Calculated properties

C-type O$_3$Y$_2$, complex of an aluminum-on-yttrium substitution and a nitrogen-on-oxygen substitution, charge -1, on the Y site with 6 O at 2.25 to 2.33 Å, atom: N with 1 Al at 1.91 Å and 3 Y at 2.32 to 2.38 Å, part of the defect
functional: r2SCAN ΔSCF
remark: such values missed their lab check
core-level N 1s binding-energy shift (relative to N on O's site at charge -1): 0.34 eV
initial-state part of the N 1s shift (relative to N on O's site at charge -1): 0.27 eV
final-state (screening) part of the N 1s shift (relative to N on O's site at charge -1): 0.07 eV

hydroxyl-terminated α-Al$_2$O$_3$(0001) at a bridging OH coverage of 15.3 nm⁻², N atom (in a molecule with no bond to the surface; bonded to 2 C and Ta; N-C 1.45 Å, N-Ta 1.98 Å) of intact adsorbed Ta(NMe2)5, areal coverage of 0.73 per square nanometer
functional: r2SCAN ΔSCF on r2SCAN+rVV10 geometries
remark: not checked against measurements
core-level N 1s binding-energy shift (relative to N bonded to 2 C and Ta in gaseous Ta(NMe2)5, 1.45, 1.45 and 1.98 Å from its heavy neighbours): -0.58 eV
initial-state part of the N 1s shift (relative to N bonded to 2 C and Ta in gaseous Ta(NMe2)5, 1.45, 1.45 and 1.98 Å from its heavy neighbours): 0.00 eV
final-state (screening) part of the N 1s shift (relative to N bonded to 2 C and Ta in gaseous Ta(NMe2)5, 1.45, 1.45 and 1.98 Å from its heavy neighbours): -0.58 eV